When Zr3GeO8 (C2/m) is calculated with HSE06 hybrid DFT, the theoretical direct band gap is 3.890 eV.

We ran HISS on LaH2I (R-3m) (under +3% shear between [11-20] and [1-100]) and found that its theoretical direct band gap is 3.739 eV.

When Sr2AlNbO6 (I4/m) is calculated with optPBE-vdW (remark: doubtful), the theoretical band gap is 3.02 eV.

When YNi2Ga4 (I4/mmm) is calculated with DFT (PBEsol) (remark: doubtful), the phonon contribution to the basal-plane electrical resistivity at 300 K is 39.85 uOhm cm.